DFT results

MACE-MPA-0 (machine-learned potential) run on tetragonal La2Ru4ZnGe3 [P-4m2] finished: E_form = -0.50 eV/atom
DD-RSH-CAM run on Al3P2As [I-4m2], +2% biaxial strain in the (001) plane finished: calculated minimum direct energy gap = 2.639 eV
WC run on GeTe2 [P-3m1] finished: density of states N(E) averaged over approximately EF ± 0.4 eV = 0.606 states/eV per atom
PBEsol run on hexagonal BaAuAs [P-6m2] finished: density of states N(E) averaged over approximately EF ± 0.2 eV = 0.240 states/eV per atom, average electron speed at the Fermi level = 2.630 10⁵ m/s, Hill shear modulus = 32.25 GPa, isotropic Young's modulus in the Voigt–Reuss–Hill (VRH) scheme = 81.98 GPa, elastic stiffness constant C11 = 127.3 GPa, elastic stiffness constant C12 = 54.39 GPa
r²SCAN run on orthorhombic HfTi2Si6 [C222] finished: density of states N(E) averaged over approximately EF ± 0.2 eV = 0.372 states/eV per atom
r²SCAN run on hexagonal SrCdOSe [P63mc], in the BaCdOSe lattice (remark: without LO-TO splitting) finished: highest phonon wavenumber at q = 0 (without LO–TO splitting) = 494 cm-1
vdW-DF2 run on rhombohedral InAlS3 [R3m], +1.5% biaxial strain parallel to (0001) finished: strain energy = 3.804 meV atom⁻¹, mean biaxial stress (tension positive) = 1.603 GPa
HSE06 run on BePbSb2 [I-42d] finished: density of states N(E) averaged over approximately EF ± 0.2 eV = 0.036 states/eV per atom
PBE0-1/3+SOC run on hexagonal Ba2CaCl6 [P-62m], in the Ba2SrCl6 lattice (remark: without LO-TO splitting) finished: highest phonon wavenumber at q = 0 (without LO–TO splitting) = 224 cm-1
MACE-MPA-0 (machine-learned potential) run on orthorhombic InAl3P3As [Pmm2] finished: cell volume per atom = 22.7 Å^3/atom
rev-vdW-DF2 run on orthorhombic silicon disulfide [Ibam], shear strain of +1.8% between the [100] and [010] directions finished: strain energy = 0.294 meV atom⁻¹, stress in shear = 0.217 GPa
r²SCAN run on PtSnS [Pca21] (remark: without LO-TO splitting) finished: highest phonon wavenumber at q = 0 (without LO–TO splitting) = 330 cm-1
PBEsol run on AlAsS4 [I-4] (remark: without LO-TO splitting) finished: highest phonon wavenumber at q = 0 (without LO–TO splitting) = 447 cm-1
PBEsol run on tetragonal Ta2Zr5 [I4/mmm] finished: density of states N(E) averaged over approximately EF ± 0.2 eV = 1.443 states/eV per atom, Hill shear modulus = 33.63 GPa, isotropic Young's modulus in the Voigt–Reuss–Hill (VRH) scheme = 91.48 GPa, elastic stiffness constant C11 = 159.7 GPa, elastic stiffness constant C12 = 89.75 GPa, elastic stiffness constant C13 = 95.35 GPa
vdW-DF-cx run on monoclinic ordered Zr0.25Ti0.75Si [Cm] finished: calculated band-gap energy = 0.00 eV
r²SCAN run on hexagonal NiSn [P6/mmm] finished: density of states N(E) averaged over approximately EF ± 0.2 eV = 0.610 states/eV per atom